crystal; space group; theory; result
hexagonal intermetallic Sc8CuIn3; P63mc; r2SCAN; "average Bader volume of Sc 14.2 Å^3; average Bader volume of Cu 33.3 Å^3; average Bader volume of In 39.9 Å^3"
triclinic Ti5O8 (titanium oxide); P1; r2SCAN+U; "average Bader volume of Ti 8.0 Å^3; average Bader volume of O 12.8 Å^3"
hexagonal intermetallic NbNiCu; P6/mmm; r2SCAN; "average Bader volume of Nb 13.7 Å^3; average Bader volume of Ni 12.8 Å^3; average Bader volume of Cu 13.0 Å^3"
hexagonal intermetallic Sc3Rh2PdSn3; P-62m; r2SCAN; "average Bader volume of Sc 11.2 Å^3; average Bader volume of Rh 24.0 Å^3; average Bader volume of Pd 20.3 Å^3; average Bader volume of Sn 22.5 Å^3"